Simulation summary

GGA-PBEsol predicts that the (100) facet of NpIr$_2$Si$_2$ in P4/nmm, No. 129 (4.1 Å thick layer) (remark: not the ground state) has a mean nearest-neighbour distance of 2.446 Å, a height difference between the highest and lowest nuclei in the film of 2.637 Å and a minimum nearest-neighbour distance of 2.359 Å.